DFT results

With DFT (r2SCAN), we obtain for C14 Fe<sub>2</sub>Sc (P6<sub>3</sub>/mmc, #194) (spins ferromagnetic) a calculated band gap of 0.00 eV.
With r2SCAN+rVV10, we obtain for rock-salt lanthanum monotelluride (-1.5% biaxial strain in the (110) plane) a calculated band gap of 0.00 eV. In experiments on unstrained LaTe (NaCl type, Fm-3m), the band gap is 0 eV (a metal, no gap).